Computed values

Ti4FeIr5 in P4/mmm, tetragonal; r²SCAN; titanium 3d density of states at the Fermi energy per eV per titanium atom: 0.88; iron 3d density of states at the Fermi energy per eV per iron atom: 0.62; iridium 5d density of states at the Fermi energy per eV per iridium atom: 0.56
TiCoRuGe in F-43m, cubic; r²SCAN; mean Ti Bader volume: 9.0 Å³; mean Co Bader volume: 12.2 Å³; mean Ru Bader volume: 17.3 Å³; mean Ge Bader volume: 14.0 Å³